Simulation summary

- Sc3PdCu8 [P3m1], neutral antisite palladium on the scandium sublattice (Pd(Sc)) (next to 12 Cu and 4 Sc), 36-atom cell: HISS N(E) within ~0.4 eV of E_F 0.423 states/eV per atom
- In2BSb3 [I-4m2], Bi substituting for Sb (next to 2 B), 1 in 15: HISS N(E) within ~0.4 eV of E_F 0.045 states/eV per atom
- ScSeCl [Pmmn], nanosheet, 1 layer: HSE06+D3 ionization potential (IP) 6.60 eV
- NpOs2Si2 (100) [I4/mmm], 4.1 Å film: LDA work function 4.63 eV
- U2PtC2 (110) [I4/mmm], 7.4 Å film: CHGNet 0.3.0 (machine-learned potential) surface energy 0.96 J/m²
- Ta6W5Ru [Immm]: SOGGA N(E) within ~0.4 eV of E_F 0.559 states/eV per atom
- La2PdZn [P21/m], gallium-for-zinc substitution (Ga(Zn)), 1 in 8: HISS N(E) within ~0.4 eV of E_F 0.699 states/eV per atom
- La2HFCl4 [C2/m]: rVV10 bulk modulus B 31 GPa